First-principles data

a-SiO<sub>2</sub> surface at a coverage of 4.1 OH/nm², band of the wag of CH2 bonded to C and N (mixed with the umbrella of CH3 bonded to C; 3 modes per cell) at the reacting site after the step O-H* + Hf(NEtMe)4 → O-Hf(NEtMe)3* + HNEtMe, lateral cell size 1.5 nm² by r2SCAN+rVV10 (remark: one small patch, and a learned potential made the glass; the product may have lower forms) => participation of the named motion in the band 57 %
otherwise hydrogen-saturated 2×1 silicon (001) surface, band of the rock of SiH3 bonded to Si (2 modes per cell) at the reacting site after the step Si2H6(g) → SiH3* + SiH3* (at the two atoms of one dimer (bare Si and bare Ge)), lateral cell size 2.4 nm² by r2SCAN+rVV10 (remark: the product may have lower forms) => participation of the named motion in the band 79 %